| formula | system | theory | remark | result |
|---|---|---|---|---|
| an extra Cu atom in amorphous TiB2 | relaxed from the largest voids, mean over sites | r2SCAN meta-GGA | this method missed its lab check; a learned potential made the glass; the glass settled further at some sites; other atoms move most in some hops; single hops understate the barrier to diffusion | single-hop diffusion barrier, easiest hop 1.81 eV; E_sol(TS) of the lowest-barrier hop, ref. bulk Cu 1.80 eV |
| hydrogen-occupied oxygen vacancy (one H) in amorphous InGaZnO4 | total charge +1, r(H–Ga) = 1.63 Å, r(H–In) = 2.13 Å, r(H···O) = 2.70 Å to the nearest O | r2SCAN meta-GGA | a learned potential made the glass; this method's wavenumbers just missed their lab check | highest harmonic wavenumber of H 1639 cm⁻¹; Bader net charge on hydrogen -0.46 e |
| wurtzite Al0.83Sc0.17N with Gd on 16.7% of the cation sites | stress-free, one quasi-random Al32Sc8Gd8N48 cell, uniform polarization reversal through the layered hexagonal structure | r2SCAN+rVV10 | not checked against measurements | polarization reversal barrier 175.1 meV per formula unit; energy of the polarization-reversed state with respect to the starting state, for a fixed dopant arrangement -13.4 meV per formula unit |
| native oxide of Co metal (wurtzite CoO(0001) model, 5.7 bridging OH groups per nm²) | H2O adsorbed on a full inhibitor layer of aniline (bound by aniline + OH* → C6H6N* + H2O; 3.6 per nm²), 1.40 nm² surface unit cell | optB88-vdW//r2SCAN+rVV10 | r2SCAN+rVV10 missed its lab check on layers' densities and losses; includes a rearrangement of the surface; this method nearly closes the oxide's gap | ΔE_ads for the molecularly adsorbed state (negative = stable) -0.80 eV |
| polar Pca2₁ ZrO2 with cation-site Sc and anion-site F fractions of 6.25% and 3.12% respectively | zero stress, single Zr30Sc2O62F2 SQS, homogeneous polarization switching via Pbcm, O ions crossing the cation planes | HSE06 on r2SCAN+rVV10 geometries | not checked against measurements | polarization reversal barrier 154.3 meV per formula unit |
| Si | substitutional Ir impurity, ground-state configuration in each charge state | HSE06 hybrid DFT | - | one third of the trace of the isotropic elastic dipole tensor, Tr(P)/3, in the +1 charge state with the Fermi energy at the valence-band edge (positive if the defect expands the lattice) -1.6 eV |
| dissociative attachment process e + GeClI → I + GeCl⁻ in the gas phase | - | CCSD(T)//ωB97X-D3(BJ) | not checked against measurements | thermochemical reaction threshold ΔE(0 K) 1.39 eV |
| amorphous In-Ga-Zn oxide (In:Ga:Zn = 3:1:2) | In atom (bonded to 5 O at 2.07 to 2.23 Å) (the higher in coupling of 2 such), defect-free, quenched sample 2 | LAK on r2SCAN geometries | such values missed their lab check, which had only other elements; a learned potential made the glass | C_Q(¹¹⁵In) 326 MHz |
| non-crystalline SiO2 with 4.1 surface OH groups per square nanometer | reaction [C5H15N2Si]* + Ru(tmm)(CO)3 → [C5H15N2Si]Ru(tmm)(CO)2* + CO (Ru(tmm)(CO)3 = tricarbonyl(trimethylenemethane)ruthenium) at a full inhibitor layer of tris(dimethylamino)(methyl)silane (bound by SiMe(NMe2)3 + H* → SiC5H15N2* + C2H7N; 1.4 per nm²), less one molecule per cell,, at a gas pressure of 10 Pa, in a 1.45 nm² simulation cell | transition-state theory on ωB97M-V//r2SCAN+rVV10 | not checked against measurements; an unconfirmed saddle; one patch of a glass that a learned potential made; the slab has a lower form; with estimated vibrations | log10 of the first-order rate constant for reaction of the adsorbed species, in s⁻¹, at 250 °C -11.5 |
| H loss from (CH3)3CN* to give CH3C(CH2)(CH3)N* and H* on the N-terminated (10-11) facet of epsilon-TaN | - | harmonic transition-state theory on rev-vdW-DF2 | this method missed its lab check on barriers | log10 of the rate constant of the forward reaction in s⁻¹ at 200 °C 1.6; log10 of the rate constant of the forward reaction in s⁻¹ at 300 °C 3.4; log10 of the rate constant of the forward reaction in s⁻¹ at 400 °C 4.7; common logarithm of the rate constant of the back reaction in s⁻¹ per site, at 300 °C and unit coverages -0.8 |
| trivalent silicon defect bonded to three Si atoms near the interface of HfO2/SiO2 on Si(001) | 0.6 Å into the Si from interface 4, the lower (001) face of Si against SiO2, total charge 0, reaction: Si-H + H2O → Si-OH + H2 | RPBE | one path at one site in one model; an end point may not be fully relaxed; the products have a lower arrangement; not checked against measurements | reverse reaction barrier 1.55 eV |
| am-Ga2O3 | Ga atom (bonded to 5 O; 2.19 Å from the defect) at an O vacancy (charge +2; the missing O was bonded to 3 Ga; nearest metals Ga at 1.8 Å, Ga at 2.2 Å, Ga at 2.4 Å, Ga at 2.4 Å and Ga at 3.2 Å) | r2SCAN meta-GGA | such values missed their lab check; a learned potential made the glass; includes a lasting rearrangement of the glass; the sign means little, as η is near 1 | ⁷¹Ga C_Q 10.4 MHz; η (EFG) 0.93 |
| 5-layer stack of WSe2 in AbA CaC BcB CaC AbA stacking | stacking listed bottom to top, anions in uppercase | HSE06 on r2SCAN+rVV10 geometries | not checked against measurements | mean on-site electrostatic potential of layer 2 with respect to that of layer 1 (layers labeled from the bottom) 52.2 mV; mean on-site electrostatic potential of layer 3 with respect to that of layer 2 (layers labeled from the bottom) 45.2 mV; mean on-site electrostatic potential of layer 4 with respect to that of layer 3 (layers labeled from the bottom) -45.2 mV; mean on-site electrostatic potential of layer 5 with respect to that of layer 4 (layers labeled from the bottom) -52.2 mV |
| bare monoclinic HfO2(-111) | O atom (bonded to H and C, and to Hf of the surface; donating an H bond to O) of intact adsorbed iPrOH, coverage 0.76 per nm² | PBEsol ΔSCF on r2SCAN+rVV10 geometries | its lab check passed, but had no case like this | oxygen 1s ionisation energy referred to the adsorbate-free surface's vacuum level after calibration against a single measured line 537.74 eV; oxygen 1s core-electron binding energy shift (ΔCEBE) from the same level in the substrate 2.09 eV |
| formation of Mo(CH3O)(OH)Br2 from MoO2Br2 and CH4 via gas-phase addition | - | PBE0-D3(BJ)//ωB97X-D3(BJ) | not checked against measurements | activation enthalpy ΔH‡ at 298 K for the singlet pathway from isolated reactants 318.0 kJ mol⁻¹ |
| α-In2Se3 homobilayer (both tetrahedrally coordinated sides at the interface) switching from AcBbA BcCaB to AcBbA CaAbC by interlayer sliding | -4% in-plane biaxial strain, sites labeled bottom to top, uppercase for anions and lowercase for cations | DFT-LDA | not checked against measurements; a layer's own planes slip at some shifts, so it may keep its form only by symmetry; a change to the β form may be easier than sliding | potential energy barrier for sliding one layer over the other 16.08 meV per unit cell; area-normalized sliding barrier 1.271 meV/Å^2 |